r2SCAN predicts that Zn2Si in Fm-3m (-2% biaxial strain in the (001) plane) has a density of states within about 0.2 eV of the Fermi level of 0.191 states/eV per atom, a mean Fermi velocity of 10.01 10⁵ m/s, an energy relative to the unstrained cell of 3.533 meV/atom and a mean in-plane stress, positive in tension of -2.153 GPa.
vdW-DF-C09 gives cubic double perovskite Sr₂AlTaO₆ (at 8 GPa) a volume of 11 Å³/atom.
optPBE-vdW gives Cu₂HgGeS₂Te₂ in No. 5 an energy of formation of -0.2 eV/atom.
HSE06 gives MgHgTe₂ in No. 31 (at 1 GPa) a calculated smallest direct gap of 1.407 eV.